Computed values

C_O-H complex near the a-HfO2/a-InGaZn4O7 interface, 3.7 Å into the amorphous InGaZn4O7 from interface 1 by TASK (remark: one site in one model; one charge is only metastable; the passivant doesn't stay bonded at the defect; includes a wider rearrangement of the stack; an unsure charge correction; the same calculation in HSE06 missed its lab check) -> Et − Ev (+7/+5), a-InGaZn4O7 -1.11 eV, Et − Ev (+5/+4), a-InGaZn4O7 4.32 eV
Zn_Al defect near the interface between amorphous Al2O3 and the amorphous InGaZn4O7 beneath it, 5.1 Å into the amorphous Al2O3 from interface 2, at a site bonded to 5 O by TASK (remark: one site in one model; a metastable level in HSE06; includes a wider rearrangement of the stack; involves a charge at which the stack's own anions bond to each other; not converged with the cell's size; the same calculation in HSE06 missed its lab check) -> Et − Ev (+1/0), a-InGaZn4O7 1.00 eV